First-principles data

Compound	Symmetry	Case	Functional	Result
LiCuCdSiSe4	Pc	Se vacancy	the study of a defect in HSE06 (with r2SCAN+rVV10's lattice and size correction)	depth of the defect donor level from the conduction band edge (HSE06 hybrid functional) 2.07 eV
Al4N5H3	P3	N vacancy	the study of a defect in HSE06 (on r2SCAN+rVV10's structures)	depth of the defect donor level from the conduction band edge (HSE06 hybrid functional) 1.42 eV; defect acceptor ionization energy E_A − E_V calculated with HSE06 4.10 eV; depth of the deepest anion vacancy level from the nearest band edge (HSE06) 1.42 eV
Sr3Hg9TeS11	P1	S vacancy	the study of a defect in HSE06 (with r2SCAN+rVV10's lattice and size correction)	depth of the defect donor level from the conduction band edge (HSE06 hybrid functional) 1.97 eV; defect acceptor ionization energy E_A − E_V calculated with HSE06 1.95 eV; depth of the deepest anion vacancy level from the nearest band edge (HSE06) 0.36 eV